Simulation summary

| compound | symmetry | system | functional | result |
|---|---|---|---|---|
| LuCu5 | F-43m | neutral Cu vacancy (6-fold site), 24-atom cell | GGA-PBE | DOS within ~0.4 eV of EF 0.481 states/eV per atom |
| Li3Ga2 | R-3m | - | PW91 | DOS within ~0.4 eV of EF 0.179 states/eV per atom |
| indium gallium selenide In2GaSe3 | P1 | two-dimensional crystal, 1-layer slab | PBE+D3(BJ) | E_vac − E_VBM 5.93 eV |
| tin carbide SnC | P63mc | - | r2SCAN+D3(BJ) | calculated widest band gap in the vicinity of the Fermi level 1.092 eV; calculated E_gap (HOMO-LUMO) 1.092 eV |